{"formula": "the reaction CN* → C* + N* on Si-terminated Mo5Si3(110)", "xc": "harmonic transition-state theory on optB88-vdW//rev-vdW-DF2", "remark": "the same calculation in rev-vdW-DF2 missed its lab check on barriers", "log10(kf/s⁻¹) at 200 °C": -9.4, "log10(kf/s⁻¹) at 300 °C": -5.6, "log10(kf/s⁻¹) at 400 °C": -2.9, "lg(k_rev/s⁻¹) at 300 °C, site-normalised, unit coverages": -3.8}
{"formula": "the reaction Al(CH3)2Cl* + TaCl5* → Al(CH3)2Cl2* + TaCl4* on Al-terminated Al3Ta(110)", "xc": "RPBE//rev-vdW-DF2", "remark": "this method puts whole depositions too far uphill; the program warned about an electronic state", "reaction energy at infinite separation of the adsorbed species [eV]": -0.94}
{"formula": "Ru(0001) (clean surface)", "case": "F atom (in F5Mo; bonded to Mo) of the adsorbed product of the step MoF6 → MoF5* + F*, areal coverage of 0.99 per square nanometer", "xc": "RPBE ΔSCF on r2SCAN+rVV10 geometries", "remark": "not checked against measurements; the product may have lower forms", "F 1s core-electron binding energy shift (ΔCEBE) relative to F bound to Mo in an isolated MoF6 molecule once the adsorbate-free substrate's work function is added [eV]": -4.09}
{"formula": "pseudomorphic Ni overlayer on Cu(100) at 1 ML coverage", "xc": "PBEsol", "remark": "the added element's arrangement is assumed", "workfunction [eV]": 5.02}
{"formula": "Cu_4 cluster on Si(111):H with each top-layer Si atom bonded to one H", "case": "non-reacted adsorption configuration", "xc": "RPA@PBEsol//r2SCAN+rVV10", "remark": "rests on an intact structure that is metastable against reacting with the surface; not checked against measurements; its convergence wasn't tested", "energy of the heaped or upright form less the flat-lying form [eV]": 0.14}
{"formula": "aqueous cleavage of the Si-O bond of SiF-O at a corner of the cube Si8O12, whose other corners bear H (a cluster model of SiO2) by water", "case": "+3 explicit H2O, pure H2O, associative, not the lowest path found", "xc": "ωB97M-V/C-PCM//B3LYP-D4", "remark": "this method missed its lab check", "Gibbs free energy barrier at 25 °C (largest rise from the reactants or any preceding minimum) [kJ/mol]": 70.5}
{"formula": "gaseous Rh(hfac)", "case": "name: (hexafluoroacetylacetonato)rhodium", "xc": "B2GP-PLYP-D3(BJ)//ωB97X-D3(BJ)", "remark": "not checked against measurements; a ground state's spin is unsure; spin-contaminated", "vertical electron affinity EA_v [eV]": 1.64}
{"formula": "Ruddlesden–Popper (RP) compound Ca3Hf2O7", "case": "(001) film at -2% biaxial strain, space group Cmc21, the ideal Ruddlesden-Popper cell's axes a ≤ b", "xc": "PBEsol on r2SCAN+rVV10 geometries", "remark": "not checked against measurements", "average a-axis dynamical effective charge of calcium [e]": 2.36, "bb component of the Born effective charge tensor averaged over Ca sites [e]": 2.36, "site-averaged BEC of Ca along c [e]": 2.51, "average a-axis dynamical effective charge of hafnium [e]": 5.61, "bb component of the Born effective charge tensor averaged over Hf sites [e]": 5.61, "site-averaged BEC of Hf along c [e]": 5.08}